Task: estimate the SCAN+rVV10 result for In$_2$O$_2$Te (space group I4/mmm, no. 139).
Answer: ΔE$_f$ -1.1 eV per atom

Q: What does DFT-PBEsol give for Cd$_5$STe$_5$Zn (space group Pmm2, no. 25)?
A: The ΔE$_f$ is -0.4 eV per atom.

Q: What does hybrid DFT (HSE06) give for Cu$_5$Ta (space group P$\bar{6}$2m, no. 189) (remark: doubtful: it includes the strain energy of another functional's geometry)?
A: The ΔE$_f$ is 0.1 eV per atom.

Q: What does PET-OMat-S (machine-learned potential) give for Au$_3$Mg$_4$Ru (space group P4/mmm, no. 123)?
A: The ΔE$_f$ is -0.4 eV per atom.